Computed values

crystal, space group, system, functional, remark, result
SnHgAg2Te4, "I-42m, No. 121", -, r2SCAN+rVV10, with most of the surface rearranged, elongation ratio of the Wulff shape 1; flatness of the Wulff construction 1.14; relative area of the most exposed facet family in the Wulff construction 49 %; weighted surface energy γ̄ (Wulff shape) 0.36 J/m²; formation energy at a particle size of 5 nm -0.044 eV per atom; Wulff shape sphericity Ψ 0.93
Al3CuY2, "P63/mmc, No. 194", (10-12)-oriented surface, r2SCAN, -, WF 3.18 eV